Formula & Symmetry & Method & Calculated E$_{g}$^dir [eV] & Calculated SOC-corrected band gap [eV] \\
\hline
trigonal ZnSnN$_{2}$ (zinc tin nitride) & #157 & HSE06 & 0.72 & 0.72 \\